CN$_4$Si$_2$ (No. 11) was studied in GFN1-xTB (tight binding), where its mean atomic volume equals 9.4 Å3/atom.

Within HSE06@PBE, Br$_3$CsSr (No. 1) (at 4 gigapascals) is found to have a calculated smallest direct gap of 5.799 eV.

Within MACE-MPA-0 (machine-learned potential), CuO$_{10}$Sn$_4$Zn (No. 38) (remark: without LO-TO splitting) is found to have a highest-frequency Γ mode without LO–TO splitting of 667 1/cm.

Cd$_2$Se$_3$TeZn$_2$ (No. 6) was studied in PBE+U, where its calculated smallest direct gap equals 0.909 eV.

NbO$_4$Sc (No. 115) (at 8 gigapascals) was studied in GGA-PBE, where its mean atomic volume equals 10.4 Å3/atom.

Within PET-OMat-S (machine-learned potential), an isolated sheet of InTe (in-plane ε$_{xx}$ = ε$_{yy}$ = -2%) (remark: without LO-TO splitting) is found to have a highest-frequency Γ mode without LO–TO splitting of 199 1/cm.

Within MACE-MPA-0 (machine-learned potential), AsGa$_3$P$_2$ (No. 44) is found to have a formation energy from the elements of -0.41 eV/atom.

Within HSEsol, 15R-CSi (under biaxial strain of +2.4% in the (0001) plane) is found to have a calculated electronic band gap of 2.67 eV. Experiment gives unstrained CSi (15R, R3m) a band gap of 3.02 eV.

Cs$_2$NbO$_6$Ta (No. 225) was studied in DFT-LDA, where its calculated smallest direct gap equals 1.493 eV.

Si$_2$Sn (No. 8) (under uniaxial strain of +2.4% in the [100] direction) was studied in PET-OMat-S (machine-learned potential), where its strain energy per atom equals 4.224 meV per atom and its tension-positive uniaxial stress equals 2.257 GPa.

Within GGA-PBE, orthorhombic Er-Fe-Au-Al compound ErFe2Au2Al8 (Cmcm) is found to have a lattice constant a of 9.014 angstrom, a cell length b of 10.29 angstrom and a cell length c of 9.027 angstrom.

HfNbO4 (P-4m2) was studied in GGA-PBEsol, where its formation energy from the elements equals -3.04 eV/atom.